{"compound": "MnCo₆Pt", "space_group": "P4/mmm, no. 123", "method": "DFT-r2SCAN", "density of states within about 0.4 eV of the Fermi energy [states/eV per atom]": 0.846, "spin polarization ratio near the Fermi energy [%]": -69.34, "largest local magnetic moment (spin contribution) [μ_B]": 3.353}
{"compound": "TiNbSi₄", "space_group": "Amm2, no. 38", "method": "DFT-r2SCAN", "density of states within about 0.4 eV of the Fermi energy [states/eV per atom]": 0.377}
{"compound": "Hf₂CH", "space_group": "R3̄m, no. 166", "method": "DFT-PBE", "density of states within about 0.4 eV of the Fermi energy [states/eV per atom]": 0.456}
{"compound": "ZrNi₄As₂", "space_group": "P4₂/mnm, no. 136", "method": "LAK", "density of states within about 0.4 eV of the Fermi energy [states/eV per atom]": 0.686}